DFT results

Calculations on the Ga vacancy (V<sub>Ga</sub>) in zincblende GaAs [F-43m, cubic] (charge -1, spin 1, about C3v symmetry, nucleus: As with 4 Ga at 2.45 to 2.48 Å, 4.13 Å from the atom with the most spin, mean of 6 alike) with r2SCAN on HSE06 geometries (remark: probably depends on the cell's size) yield an eQV_zz/h at the ⁷⁵As nucleus of 11.9 MHz and a Voronoi spin population of the atom of 0.044 electrons.